When MgZnSn2O6 [R3] is calculated with rigid-ion Morse (force field), the C$_{44}$ is 47.23 GPa, the Hill-averaged Poisson ratio is 0.312, the v$_L$ (polycrystal) is 6.159 km/s, the isotropic aggregate V$_S$ is 3.222 km/s and the Debye temperature Θ$_D$ from the average sound velocity is 477.7 K.